At the r2SCAN+rVV10 level, TaAu₂AgTe₄ in #156 shows a computed bandgap energy of 0.00 eV.

At the r2SCAN+rVV10 level, Cu2PtGa in P4/mmm shows a computed bandgap energy of 0.00 eV.

According to GW (G0W0@r2SCAN), BeSiB₂N₄ in #31 has a computed bandgap energy of 6.92 eV.

At the evGW0 level, GeSi7C8 in P63mc shows a computed bandgap energy of 3.53 eV.

According to r²SCAN, CoPt2 in I4/mmm has a computed bandgap energy of 0.00 eV.

According to r²SCAN, Cr₄MoC₄N in #150 has a computed bandgap energy of 0.00 eV.

At the HSE06 level, NbLi₂KS₄ in #121 shows a computed bandgap energy of 3.07 eV.

At the HSEsol level, Ba24AuIn16P31 in P1 shows a computed bandgap energy of 0.78 eV.

At the r2SCAN+rVV10 level, SnSrTe₂ in #166 shows a computed bandgap energy of 1.44 eV.

At the HSE06+D3 level, AgI in #62 shows a computed bandgap energy of 2.28 eV. As measured, AgI (phase not stated) has a band gap of 2.8 eV (direct).

According to HSE06, TiSi4O10 in I-4 has a computed bandgap energy of 6.40 eV.

At the HSE06 level, In₈NiSe₇ in #160 shows a computed bandgap energy of 0.37 eV.

At the r²SCAN level, Hf₉C₄N₆ in #63 shows a computed bandgap energy of 0.00 eV.

According to HSE06, Sn₂ZnSe₅ in #2 has a computed bandgap energy of 0.91 eV.

According to r²SCAN, Al₂SiO₅ in #58 has a computed bandgap energy of 5.67 eV. In experiments on Al2SiO5 (Pnnm), the band gap is 9.2 eV (andalusite, 300 K, normal-incidence specular reflectance).

According to HSE06, CuHoBaTe₃ in #63 (remark: 4f levels left out) has a computed bandgap energy of 1.20 eV.